{"formula": "monoclinic C₁₄H₈Se₂", "sg": "P2₁/c", "xc": "HSE06+D3(BJ)", "calculated E_gap [eV]": 3.1}
{"formula": "monoclinic W₃CrO₁₂", "sg": "Cm", "xc": "rSCAN", "calculated E_gap [eV]": 1.4}
{"formula": "rhombohedral Ca₄P₂ClI", "sg": "R-3m", "xc": "DFT-HSE06", "calculated E_gap [eV]": 2.4}
{"formula": "tetragonal Zr₄N₂O₅", "sg": "I4cm", "xc": "TASK", "calculated E_gap [eV]": 3.3}